First-principles data

We ran PBEsol on an As-on-Te substitution (next to 3 Cd and 1 Hg) in HgCd2SeTe2 (space group P3m1) (doped with 12.5% arsenic) and found that its computed energy gap between occupied and unoccupied states is 0.000 eV.
Experimentally, undoped RuS2 (pyrite, Pa-3) has a band gap of 1.3 eV (indirect, approximate, optical absorption). We ran HSE06@PBE on a neutral S vacancy defect in laurite (RuS2) (24-atom host supercell) and found that its computed widest gap in the density of states around EF is 1.086 eV and its computed energy gap between occupied and unoccupied states is 1.086 eV.